{"formula": "4H-silicon carbide", "sg": "P63mc, No. 186", "case": "C-on-Si antisite next to Mg on the Si site, on the quasi-cubic site of Si and the quasi-cubic site of Si, net spin 1 μB at charge -1 and 0 μB at charge -2", "xc": "HISS", "remark": "such values missed their lab check", "vertical emission energy for radiative capture of an electron by the defect in charge state -1 [eV]": 1.30, "vertical photoionization energy for electron emission from charge state -2 [eV]": 2.31, "classical (Franck-Condon) emission energy for radiative hole capture at charge -2 [eV]": 1.37, "vertical optical ionization energy, hole to the valence band, initial charge state -1 [eV]": 2.38}
{"formula": "monoclinic hafnium oxide", "case": "N on the O site next to N on the O site, on the O site with 3 Hf neighbours at a mean 2.08 Å and the O site with 3 Hf neighbours at a mean 2.08 Å, net spin 1 μB at charge +1 and 0 μB at charge 0", "xc": "DD-r2SCAN", "remark": "it has rearranged away from the named sites; one charge is never the lowest (negative U); such values missed their lab check", "vertical emission energy for radiative capture of an electron by the defect in charge state +1 [eV]": 1.89, "vertical photoionization energy for electron emission from charge state 0 [eV]": 4.71}
{"formula": "beta-gallium oxide", "sg": "C2/m, No. 12", "case": "P on the O site, on the O site with 3 Ga neighbours at a mean 1.91 Å, net spin 0 μB at charge +3 and 1 μB at charge +2, in a metastable form at charge +3", "xc": "DD-r2SCAN", "remark": "it has rearranged away from the named sites; a lower electronic state was found; one charge is never the lowest (negative U); the host also self-traps holes; such values missed their lab check", "classical (Franck-Condon) emission energy for radiative hole capture at charge +2 [eV]": 0.87}
{"formula": "beta-silicon nitride", "sg": "P63/m, No. 176", "case": "Hf on the Si site next to a vacant N site, on the N site with 3 Si neighbours at a mean 1.73 Å, net spin 0 μB at charge +1 and 1 μB at charge 0", "xc": "HISS", "remark": "such values missed their lab check", "vertical emission energy for radiative capture of an electron by the defect in charge state +1 [eV]": 3.06, "vertical photoionization energy for electron emission from charge state 0 [eV]": 4.95, "classical (Franck-Condon) emission energy for radiative hole capture at charge 0 [eV]": 1.68, "vertical optical ionization energy, hole to the valence band, initial charge state +1 [eV]": 3.56}